First-principles data

crystal & space group & system & functional & EA [eV] \\
\hline
Sn2PtS6 & C2/m, #12 & two-dimensional (2D) nanosheet, 2 layers & optB88-vdW & 5.06 \\
Ba4PI5 (100) & C2/m, #12 & 10.1 Å film & PBEsol & 2.99 \\